We ran DFT-PBEsol on GeSi2C3 (P3m1) and found that its lattice constant a is 3.139 Å, its lattice constant c is 7.692 Å, its density is 4.170 g/cm³ and its mean distance to the nearest neighbour is 1.899 Å.
We ran HSE06@PBE on orthorhombic ordered Mg0.2Hg0.4Zn0.4S (Imm2) and found that its calculated band gap is 2.02 eV.
We ran PET-MAD-S 1.6 (machine-learned potential) on monoclinic CuCaF3 (P2/m) and found that its energy of formation is -2.88 eV/atom.
When Hf3ZrS8 (C2/m) (-1.5% biaxial strain in the (100) plane) is calculated with PBE+D3(BJ) (remark: doubtful), the mean electron mass is 0.48 m_e.
When beta-disodium disulfide (P6_3/mmc) (+1% uniaxial strain along [0001], other dimensions held) is calculated with DFT-HSE06, the calculated band gap is 2.33 eV.
We ran DFT (LDA) on monoclinic Ru5Nb2Ti3 (P2/m) (+1.6% uniaxial strain along [100]) and found that its density of states within about 0.2 eV of the Fermi level is 0.766 states/eV per atom.
We ran SevenNet-l3i5 (machine-learned potential) on monoclinic Zn3PbSe2Te2 (Pm) (remark: without LO-TO splitting) and found that its top optical phonon is 196 cm-1.
When cubic ScMg4Ca (F-43m) is calculated with DFT-PBEsol, the density of states within about 0.2 eV of the Fermi level is 0.832 states/eV per atom.
We ran rev-vdW-DF2 on Sn2SeH2 (C2/m) and found that its density is 5.113 g/cm³, its mean distance to the nearest neighbour is 2.135 Å, its lattice constant a is 9.450 Å, its lattice constant b is 7.574 Å, its lattice constant c is 5.821 Å and its β of the conventional cell is 96.86 °.
We ran WC on hexagonal PbHgLi2 (P6_3/mmc) (remark: doubtful: differences from other cells or methods may come from unequal k-meshes, smearings or other settings; without LO-TO splitting) and found that its top optical phonon is 389 cm-1.
When orthorhombic Al2InP3 (Pmm2) (+1% uniaxial strain along [010]) is calculated with HSE06@PBE, the calculated smallest direct gap is 2.197 eV.
When tetragonal ordered Ba0.5Ca0.5TiO3 (P4/mmm) (on the lattice of BaCaZr2O6) is calculated with HSE06+D3(BJ), the calculated smallest direct gap is 2.959 eV.
When tetragonal CoPtFeMn (P4mm) (-1.2% biaxial strain in the (100) plane) is calculated with DFT-PBEsol (remark: doubtful), the density of states within about 0.4 eV of the Fermi level is 0.965 states/eV per atom, the largest spin moment on one atom is 3.133 μB, the energy relative to the unstrained cell is 3.731 meV/atom and the mean in-plane stress, positive in tension is -3.892 GPa.
We ran PET-OMat-S (machine-learned potential) on orthorhombic Sn2Cu3Ag3 (Pmm2) (remark: without LO-TO splitting) and found that its top optical phonon is 176 cm-1.
We ran DFT-r2SCAN on PbCdSnH2 (P3m1) and found that its volume is 20.3 Å³/atom.
We ran DFT-PBEsol on tetragonal ordered Mg0.75Zn0.25O (P4/mmm) and found that its bulk modulus is 164 GPa.
When rhombohedral Cu2AgPt (R3m) is calculated with EAM (force field) (remark: without LO-TO splitting), the top optical phonon is 240 cm-1.
When K2Ni3Se4O12 (C2/m) is calculated with PBE+U, the net moment is 0.10 μB/atom.
We ran DFT-PBE on AlGaNSb (Pc) (+1% uniaxial strain along [001]) and found that its longest distance from N to its first shell of neighbours is 2.180 Å and its mean transverse strain is -0.174 %.
When tetragonal TaTiBa2O6 (P4/mmm) is calculated with SevenNet-l3i5 (machine-learned potential) (remark: without LO-TO splitting), the top optical phonon is 552 cm-1.
When trigonal ordered Zr0.5Ti0.5As (P3m1) (P3m1 order with 32% unlike pairs) is calculated with DFT-PBEsol, the density is 6.534 g/cm³, the mean distance to the nearest neighbour is 2.589 Å, the lattice constant a is 3.699 Å and the lattice constant c is 24.79 Å.
When triclinic HfGeSi2N4O2 (P1) is calculated with DFT-HSE06, the calculated band gap is 4.95 eV.
We ran DFT-PBE on rhombohedral ordered GaTe0.5S0.5 (R-3m) and found that its density of states within about 0.2 eV of the Fermi level is 0.456 states/eV per atom and its mean Fermi velocity is 8.029 10⁵ m/s.
We ran MEAM (force field) on tetragonal Co6FeMn (P4/mmm) and found that its shear modulus (Hill average) is 77.48 GPa, its Young's modulus (Hill average) is 205.9 GPa, its elastic constant C11 is 267.4 GPa, its elastic constant C12 is 170.4 GPa, its elastic constant C13 is 164.8 GPa and its elastic constant C33 is 266.6 GPa.